Simulation summary

When LiPd7 [#225] is calculated with DFT-r2SCAN, the K0 is 162 GPa.

When ZnGaS2Cl [#10] is calculated with MACE-MPA-0 (machine-learned potential), the K0 is 43 GPa.

When AgCu2In [#123] is calculated with DFT-PBE, the K0 is 100 GPa.

We ran PBE+D3(BJ) on ReSSe [#164] and found that its K0 is 55 GPa.

We ran SevenNet-0 (machine-learned potential) on Y2ScBiO6 [#146] and found that its K0 is 135 GPa.

We ran optB88-vdW on PbSnSSe [#160] and found that its K0 is 36 GPa.

When Al5P3As2 [#160] is calculated with MACE-MPA-0 (machine-learned potential), the K0 is 91 GPa.

When In4Ga3As7 [#160] is calculated with SevenNet-l3i5+D3(BJ) (machine-learned potential), the K0 is 57 GPa.

When SnCSi2O8 [#5] is calculated with DFT-PBE, the K0 is 34 GPa.

We ran MACE-MPA-0 (machine-learned potential) on TiCrC [P3m1] and found that its K0 is 193 GPa.

We ran WC on HgMg2SeTe2 [I-4m2] (on the lattice of HgCd2SeTe2) and found that its K0 is 42 GPa.

We ran DFT (LDA) on Ti4C3N [Pm-3m] and found that its K0 is 295 GPa.